With r2SCAN+U, we obtain for Ba2LaCu2NbO8 (I4/mcm) a ρ_calc of 6.65 g/cm^3 and an E_compound − E_competing phases of -18 meV atom⁻¹.